With r2SCAN meta-GGA, we obtain for a defect pair of yttrium-site hafnium and a vacancy on the oxygen sublattice in bixbyite Y2O3 (q = -1, 6-fold coordinated Y site, host Y–O bond lengths 2.25–2.33 Å) (remark: such values missed their lab check) an initial-state O 1s BE shift vs. pristine bulk (one atom, 3.6 Å from defect center) of -0.23 eV, an initial-state O 1s BE shift vs. pristine bulk (one atom, 3.7 Å from defect center) of -0.12 eV, an initial-state O 1s BE shift vs. pristine bulk (one atom, 3.8 Å from defect center) of -0.14 eV, an initial-state O 1s BE shift vs. pristine bulk (one atom, 5.2 Å from defect center) of -0.30 eV, an initial-state O 1s BE shift vs. pristine bulk (one atom, 5.3 Å from defect center) of -0.29 eV and an initial-state O 1s BE shift vs. pristine bulk (one atom, 5.5 Å from defect center) of -0.38 eV. Calculations on C on O's site next to interstitial H in beta-Ga2O3 (C2/m) (on the O site with 3 Ga neighbours at a mean 1.91 Å, net spin 0 μB at charge +1 and 1 μB at charge 0, in a metastable form at charge +1) with HSE06 hybrid DFT (remark: one charge is never the lowest (negative U)) yield a configuration-coordinate difference ΔQ between the q = +1 and q = 0 equilibrium geometries of 6.42 amu^½ Å and a maximum ionic displacement between the +1 and 0 charge states of 0.83 Å. With DFT (PBEsol), we obtain for the band of the torsion of OH bonded to Si (one mode per cell) at the reacting site after the step O-H* + O-MoOCl3* → (O)2MoOCl2* + HCl (earlier: MoOCl4 binds at O-H and loses Cl as HCl) on amorphous SiO2 with 4.1 OH per nm² (1.5 nm² cell) (remark: such values missed their lab check in r2SCAN+rVV10; one small patch, and a learned potential made the glass; another conformer than in r2SCAN+rVV10; the product may have lower forms; less sure, as it couples to atoms that were held) a wave number (harmonic) of 490 cm⁻¹. With rev-vdW-DF2, we obtain for CH3CH2OH* dissociation to CH3CHOH* + H* on N(CH3)2/Mo(110) with 4.5 N(CH3)2 species/nm² (1.12 nm² of surface per periodic cell) (remark: the layer rearranges into a higher form than its reference, and a lower one may exist) a C–H distance in the transition state, breaking bond of 1.58 Å, an absolute value of the transition-state imaginary frequency, frozen slab of 857 cm⁻¹, a Q_ads^TS (Bader, net) of -0.41 e and a ΔZPE‡ (forward) of -0.22 eV. Calculations on a defect pair of oxygen-site fluorine and oxygen-site nitrogen in hafnon (HfSiO4) (charge -1, spin 1/2, about Cs symmetry, nucleus: O with 1 Si at 1.65 Å and 2 Hf at 2.08 to 2.25 Å, 1.65 Å from the atom with the most spin, mean of 2 alike) with HSE06 hybrid DFT (remark: this charge is never the stable one) yield a ¹⁷O Fermi contact term of -33.6 MHz, an electron–nuclear dipolar coupling constant T for ¹⁷O (A∥ = A_iso + 2T) of -7.02 MHz, a site spin magnetisation (Voronoi-cell integration) of 0.046 electrons, an integrated s spin density inside the atomic PAW sphere of 0.004 electrons and a p-orbital spin population in the atom's PAW sphere of 0.030 electrons. With rev-vdW-DF2, we obtain for acetic acid on the clean TaC(100) surface (molecularly adsorbed at 0.78 per nm²) a shortest O-Ta bond length between adsorbate and surface of 2.06 Å. With r²SCAN on HSE06 geometries, we obtain for a defect pair of aluminum-site gallium and hydrogen in an interstitial position in AlN (charge 0, spin 1/2, about Cs symmetry, nucleus: Al with 4 N at 1.88 to 1.90 Å, 3.97 Å from the atom with the most spin) (remark: this charge is never the stable one) a ²⁷Al CQ of 1.80 MHz and a site spin magnetisation (Voronoi-cell integration) of 0.012 electrons. Calculations on a Si dangling bond (backed by two Si and one O) with added SH near the interface of HfO2/SiO2 on Si(001) (depth 0.5 Å in the Si, lower (001) face against SiO2, interface 4) with r2SCAN meta-GGA (remark: one site in one model; the site was built around H, so may be tight; a lower structure may be missing; its depth differs with its charge; not checked against measurements) yield a passivation reaction energy (negative if exothermic) exchanging atoms with orthorhombic S8 and H2 molecules (Fermi level at mid-gap of Si) of -2.12 eV and an energy of the passivation reaction consuming H2S and liberating 1/2 H2, for a Fermi level in the middle of the Si gap (negative values exothermic) of -1.84 eV. Calculations on an extra Re atom in amorphous Ru50Zr50 (relaxed from the largest voids, mean over sites) with r2SCAN meta-GGA (remark: a learned potential made the glass) yield a Bader partial charge of rhenium at rest, not at the saddle point of -1.18 e, a Re Bader volume at the local minimum of 22.7 Å³, a m_Re at the local minimum of 0 μ_B and a shortest Re–X distance (X = any atom), relaxed geometry of 2.49 Å. With LAK on r²SCAN geometries, we obtain for a Ga atom (bonded to 4 O; 3.39 Å from the defect) at an O vacancy holding one H (charge -1; as H on metal; the missing O was bonded to 2 In, 1 Ga and 1 Zn; nearest metals In at 1.7 Å, Zn at 2.2 Å, Ga at 2.3 Å, In at 3.1 Å and Ga at 3.4 Å) in amorphous In-Ga-Zn oxide (In:Ga:Zn = 2:3:1) (remark: such values missed their lab check; a learned potential made the glass; it may ionize in a larger cell; metals trap two of the electrons, and in HSE06 such forms are almost never as stable as charge +1) a C_Q(⁷¹Ga) of 10.1 MHz. Calculations on titanium-site nickel in rutile TiO2 (P42/mnm, no. 136) (total magnetization (μB): 0 for q = 0, 1 for q = -1) with r2SCAN meta-GGA (remark: the same atoms are lower as another defect; the spin is unsure; a lower electronic state was found; depends on the cell's size; from an extrapolated curve; such barriers missed their lab check, and real ones can be far lower) yield a classical electron capture barrier at charge 0 from the configuration coordinate diagram of 0.39 eV. Calculations on the reaction Hf(MeCp)2(NH2)* → Hf(MeCp)2* + NH2* on Hf/N-terminated HfN(100) with RPBE//rev-vdW-DF2 (remark: this method puts whole depositions too far uphill) yield a ΔEr (each adsorbed species calculated separately) of 0.22 eV. With rev-vdW-DF2, we obtain for the elementary step H2O* ⟶ OH* + H* on a Ru(10-15) surface precovered with 2,4-dimethylpentadienyl (C7H11) at 1.2 nm⁻² (1.69 nm² cell, dmpd: 2,4-dimethylpentadienyl) (remark: this method missed its lab check on clean surfaces' barriers; the clean surface's cell may differ in width) a difference in gas-referenced transition-state energy between the covered and clean surfaces (covered − clean) of 0.11 eV. Calculations on an ordered monolayer of the phosphonic acid C8H19O3P (R-PO(OH)2 → RPO3* + H2, R = octyl) on bare Ir(111) (4.49 molecules per nm², 2 per cell) with rev-vdW-DF2 yield a number of gauche defects in the tails of 0 per cell, an average number of bonds anchoring the adsorbate to the surface of 3 per molecule and an average O–Ir bond length (molecule–surface) of 2.06 Å. With ωB97M-V//ωB97X-D3(BJ), we obtain for Si(CH3)3(N(CH3)2)(g) + PH3(g) → CH3N(CH3)Si(CH3)2PH2(g) + CH4(g) an Eckart tunneling correction factor for the highest transition state at 100 °C of 2, an Eckart tunneling correction factor for the highest transition state at 200 °C of 1.5, an Eckart tunneling correction factor for the highest transition state at 300 °C of 1.3 and an Eckart tunneling correction factor for the highest transition state at 400 °C of 1.2. With LAK with a full core hole on r²SCAN geometries, we obtain for an O atom (of a hydroxyl; neighbours Zn at 1.91 Å (which has 4 O), In at 2.16 Å (5 O), In at 2.17 Å (6 O); H at 1.073 Å; 1.07 Å from the defect) at interstitial H (charge +1; as a hydroxyl; nearest metals Zn at 2.4 Å, Zn at 2.5 Å, In at 2.6 Å, In at 2.7 Å and In at 2.7 Å) in amorphous oxide of In and Zn in the atomic ratio 1:3 (broadened by 1 eV, energy scale aligned to the experimental peak of ZnO) (remark: such values missed their lab check; a learned potential made the glass) an oxygen K-edge photoabsorption onset (defined by σ reaching 0.25 Mb) of 533.10 eV, a centre of gravity of the oxygen K-edge X-ray absorption spectrum over 528–548 eV of 539.91 eV, a position of the 1st of 2 absorption peaks at the O K edge of 535.4 eV and a position of the 2nd of 2 oxygen K-edge absorption peaks of 540.8 eV. With DFT (PBEsol), we obtain for the band of the Si-H stretch of SiH bonded to three Si (the lower in wavenumber of 2 such; one mode per cell) at the reacting site after the step H2O(g) → OH* + H* (at two bonded surface atoms (bare Si and bare Si)) on Si(110) surface with all other sites capped by H (cell covering 1.3 square nanometres) (remark: not checked against measurements; the product may have lower forms; rough, from few k-points) an IR band intensity per simulation cell (sum over both field directions parallel to the surface) of 240 km/mol. Calculations on Ag segregated at the Σ9 (221)[1-10] symmetric tilt grain boundary in fcc Rh (area per solute atom of 0.87 nm²) with r2SCAN meta-GGA (remark: not checked against measurements; the host has moments that may be an artifact) yield a ΔE_seg,FS from substitutional bulk Rh, minimum-energy site on either fracture surface, negative if bound of -1.44 eV. Calculations on a Si dangling bond (backed by three O) near the interface of SiO2 on Si0.5Ge0.5(001) strained to Si (3.6 Å into the amorphous SiO2 from interface 2, total charge 0, reaction: Si-H + HF → Si-F + H2) with HSE06 hybrid DFT (remark: one path at one site in one model; not checked against measurements) yield a TS energy vs. isolated neutral passivated site + HF(g) of 1.42 eV, an energy of the final configuration relative to an isolated uncharged passivated centre and one HF molecule in vacuum of -1.26 eV and a reaction energy from isolated reactants to isolated products of -1.29 eV. With RPBE, we obtain for an O vacancy near the interface of SiO2-on-Si(001) (structure model 2) (1.4 Å into the Si from interface 1, total charge 0, reaction: Si-Si + H2S → Si-SH + H-Si) (remark: one path at one site in one model; may include a change elsewhere in the stack; not checked against measurements) an energy of the initial state with respect to the neutral site plus free H2S of 1.69 eV, a saddle-point energy relative to the neutral site and H2S at infinite separation of 2.73 eV and an energy of the final state with respect to the neutral site plus free H2S of 1.19 eV. Calculations on a defect pair of hafnium-site silicon and hafnium-site strontium in ordered Hf0.5Zr0.5O2 (Pc, no. 7) (atomically ordered alloy, global-minimum geometry for each charge state q) with r2SCAN meta-GGA (remark: not checked against measurements) yield a trace of the relaxation volume tensor for q = -2, EF at the VBM of 11.0 Å³, a V_rel (q = -2, EF = CBM) of 6.8 Å³, a linear strain dependence of the formation energy under in-plane biaxial tension on (001), defect charge -2, Fermi level pinned at the valence band edge of -186 meV/% and a first derivative of the defect formation energy with respect to tensile strain, [100] uniaxial stress, q = -2, Fermi level pinned at the top of the valence band of -21 meV/%. With ωB97M-V/SMD//B3LYP-D4, we obtain for oxalic-acid-induced rupture of the Al-N linkage in the Al(OH)2(H2O)-NHAl(OH)2(H2O) cluster (a model of AlN) in aqueous solution (3 additional explicit waters, etchant concentration 1 mol/L, via initial coordination of the entering group to the metal) (remark: this method missed its lab check; includes the metal's uptake of water; the metal may hold too few waters; forms with a further bridge, which can be much lower, were left out) an E_elec(RC) rel. to isolated reactants of -127.8 kJ/mol, a TS1 electronic energy relative to the free reactants (Al-O bond forms) of -109.7 kJ/mol, a ΔE_elec(separated reactants → IM1, bond unbroken, new metal-bound group other than H2O) of -149.3 kJ/mol, an IM2 electronic energy vs. isolated reactants (non-water ligand added to metal, target bond unbroken) of -193.7 kJ/mol, an electronic energy of TS3 (Al-N bond cleavage) relative to the separated reactants of -107.4 kJ/mol and an electronic energy ΔE of the product complex referenced to the free reactants of -227.7 kJ/mol. Calculations on structurally amorphous Co65Ti35 (quenched melt, moments initialised ferromagnetically, phonons neglected) with PBEsol + Kubo-Greenwood (remark: this method missed its lab check on glasses; a learned potential made the glass) yield a channel-resolved ρ0, spin parallel to the initial moments of 310 micro-ohm cm and a residual resistivity for spin opposite the initial magnetization, that channel alone of 290 micro-ohm cm. Calculations on a C atom (in C9H24N3Zr; bonded to 2 H, N and C; one of 3 alike) of the adsorbed product of the step O-H* + Zr(NEtMe)4 → O-Zr(NEtMe)3* + HNEtMe on hydroxylated hexagonal La2O3(0001), with 10.0 OH per nm² (coverage 0.83 per nm²) with r²SCAN+rVV10 (remark: one of several forms of this termination; the surface is metastable, as it has a lower form; the product may have lower forms) yield a smallest bond length d(C–H) of 1.10 Å, a longest C–H bond of 1.11 Å, a C–N bond length of 1.44 Å, a r(C-C) of 1.53 Å and a Δz above the uppermost heavy atom of the adsorbate-free surface of 2.2 Å. With RPBE ΔSCF on r²SCAN+rVV10 geometries, we obtain for a surface Ru atom (bonded to 6 Al and 4 Ru, and to C and Co of the adsorbate; level with the adsorbate-free surface's top heavy atom) beside intact adsorbed dicobalt hexacarbonyl tert-butylacetylene on bare RuAl(110) (coverage 1.00 per nm²) (remark: its lab check passed, but had no case like this; partly dissociated, with a bond stretched by over 18%; at best metastable, as a reacted form is lower) a Ru 3d5/2 binding energy shift relative to the substrate peak of 0.29 eV. Calculations on the reaction Ge-S + H2 → Ge-H + H-S of one molecule with one Ge-S bond in GeS2 in non-crystalline form (attack on the Ge of an GeS4 unit at one 2.33 Å bond chosen for a low saddle point, leaving S shared by 3 Ge at 76° and 81° to that bond) with r²SCAN+rVV10 (remark: this method missed its lab check on reaction energies; a learned potential made the glass) yield a Gibbs free energy of reaction at 25 °C with each gas at 1 bar of 0.12 eV, a Gibbs free energy of reaction at 400 °C with each gas at 1 bar of 0.58 eV and a Gibbs free energy of reaction at 900 °C with each gas at 1 bar of 1.19 eV. With binary-encounter-Bethe (BEB) theory on G0W0 levels//ωB97X-D3(BJ), we obtain for gaseous As(OEt)2 (name: diethoxoarsenic) (remark: not checked against measurements) an electron energy E_max at peak ionization cross section of 76 eV. With r2SCAN meta-GGA, we obtain for vacancy-compensated Ga-doped Pca2₁ Hf0.5Zr0.5O2, Ga on 12.5% of cation sites and vacancies on 3.12% of O sites (lattice-matched to the polar phase's (111) plane under 0% biaxial strain, own minimum-energy orientation, cation disorder from a single Hf14Zr14Ga4O62 SQS) (remark: not checked against measurements) an energy relative to the polar orthorhombic Pca2_1 film of -2.3 meV per formula unit. Calculations on AlN:Zn,Ti (16.7 and 16.7 cat%, respectively), layered hexagonal structure with the layers fixed flat (film constrained in plane to the (0001) net of the wurtzite phase, equibiaxial strain +1%, alloy modeled by one Al32Zn8Ti8N48 SQS) with r²SCAN+rVV10 (remark: not checked against measurements) yield a lattice parameter a of 3.195 Å and a unit-cell parameter c of 4.455 Å. Calculations on the second transition state in the aqueous cleavage of the Si-O bond of Si(OSiH3)2F-OSiH3 (a cluster model of SiO2) by water (helped by acetic acid) (3 further explicit waters, etchant at 1 mol/L, associative path; at this point: Si-O breaks and 2 H transfers) with ωB97M-V/SMD//B3LYP-D4 yield a Wiberg index of the scissile Si–O bond to the leaving group of 0.49, an IAO charge on the central Si atom of 1.91 e and a charge of the departing O atom in the intrinsic atomic orbital basis of -0.97 e. Calculations on vacancy-assisted gold migration in V2N (P-31m, no. 162) (on the V sublattice, in a pair with one V vacancy) with PBEsol on r²SCAN geometries (remark: the same calculation in r2SCAN missed its lab check) yield a diffusion activation energy at constant vacancy concentration of 2.24 eV. With RPBE on rescaled r²SCAN geometries, we obtain for a freestanding [100]-oriented nanowire, 0.82 nm in diameter, of HfSi2 (Cmcm, no. 63) (Hf4Si8 per period, 12 atoms in total) (remark: this method missed its lab check on elements' work functions; partly reconstructed from the ideal cut) a work function Φ of 4.05 eV.